Simulation summary

additional F atom in a-Mo₂C, in one cell, at the highest saddle of the easiest endless path, with nearby atoms Mo 2.09, Mo 2.16, Mo 2.20, Mo 2.44, Mo 2.55 Å away by r²SCAN (remark: a learned potential made the glass) -> imaginary vibrational frequency of F in the fixed host (lowest of three modes) 136 cm⁻¹, vibrational frequency of F in the fixed host (middle of three modes) 356 cm⁻¹, vibrational frequency of F in the fixed host (highest of three modes) 518 cm⁻¹
additional F atom in a-Ti₃₇Al₂₇C₃₆, in one cell, at the highest saddle of the easiest endless path, with nearby atoms Al 1.73, Ti 2.01, Al 2.54 Å away by r²SCAN (remark: a learned potential made the glass) -> imaginary vibrational frequency of F in the fixed host (lowest of three modes) 141 cm⁻¹, vibrational frequency of F in the fixed host (middle of three modes) 348 cm⁻¹, vibrational frequency of F in the fixed host (highest of three modes) 540 cm⁻¹